Calculated properties

With r²SCAN, we obtain for wurtzite ZnSe in P63mc (-4.5% biaxial strain in the (10-10) plane) a cell parameter along the c axis of 6.276 Å, a volumetric mass density of 5.554 g/cc, a mean distance to the closest neighbouring atom of 2.400 Å, a distance from selenium to the closest atom in its first coordination shell of 2.400 Å, a maximum first-shell bond length around selenium of 2.441 Å and a strain along the (10-10) plane normal of 3.978 %. In the lab, unstrained ZnSe (hexagonal, P63mc) shows a = 3.996, c = 6.53 Å. In the lab, unstrained ZnSe (wurtzite, P63mc) shows a density of 5.26 g/cm³ (300 K).
With r²SCAN, we obtain for Mo2HfSiC4 in P3m1 (remark: doubtful: two programs disagree under PBEsol) a cell parameter along the c axis of 10.47 Å.
Calculations on SnSrK2Te4 in I-42m (uniaxial strain ∥ [100]: +0.75%) with r²SCAN yield a cell parameter along the c axis of 8.062 Å, a volumetric mass density of 4.416 g/cc, a mean distance to the closest neighbouring atom of 3.039 Å, a distance from potassium to the closest atom in its first coordination shell of 3.538 Å, a maximum first-shell bond length around potassium of 4.324 Å and a mean transverse normal strain of -0.112 %.
Calculations on TiNbAu in P4/nmm (+1.6% uniaxial strain along [100]) with r²SCAN yield a cell parameter along the c axis of 9.212 Å, a volumetric mass density of 10.80 g/cc, a mean distance to the closest neighbouring atom of 2.767 Å, a distance from niobium to the closest atom in its first coordination shell of 2.801 Å, a maximum first-shell bond length around niobium of 3.392 Å and a mean transverse normal strain of -0.551 %.
With r²SCAN, we obtain for B5N4As in Imm2 a cell parameter along the c axis of 3.842 Å, a volumetric mass density of 4.245 g/cc and a mean distance to the closest neighbouring atom of 1.618 Å.
Calculations on Hf3ZrO8 in P-4m2 (-1.5% biaxial strain in the (100) plane) with PBEsol yield a cell parameter along the c axis of 10.18 Å, a volumetric mass density of 9.678 g/cc, a mean distance to the closest neighbouring atom of 2.064 Å, a distance from hafnium to the closest atom in its first coordination shell of 2.054 Å, a maximum first-shell bond length around hafnium of 2.080 Å and a strain along the (100) plane normal of 1.225 %.
With HSE06+D3, we obtain for ordered GaTe0.5Se0.5 in P-6m2 (uniaxial strain ∥ [11-20]: -2.4%) a cell parameter along the c axis of 16.80 Å, a volumetric mass density of 5.224 g/cc, a mean distance to the closest neighbouring atom of 2.498 Å, a distance from selenium to the closest atom in its first coordination shell of 2.489 Å, a maximum first-shell bond length around selenium of 2.514 Å and a mean transverse normal strain of 0.645 %.
Calculations on Ba3SrNb2O9 in P-3m1 (-3% biaxial strain in the (10-10) plane) with HSE06 yield a cell parameter along the c axis of 7.461 Å, a volumetric mass density of 6.099 g/cc, a mean distance to the closest neighbouring atom of 2.149 Å, a distance from oxygen to the closest atom in its first coordination shell of 1.872 Å, a maximum first-shell bond length around oxygen of 2.146 Å and a strain along the (10-10) plane normal of 2.350 %.